Na3Ag2AuCl6 (C2/m) / HSE / volume: 29.0 Å³ per atom
NiB2 (Pmmn) / MS-B86bl / volume: 7.9 Å³ per atom
In4BiSb3 (I4mm) / HSE / volume: 29.5 Å³ per atom
Au$_5$Cr$_2$Ir (I4/mmm) / PET-OMat-S (machine-learned potential) / volume: 16.6 Å³ per atom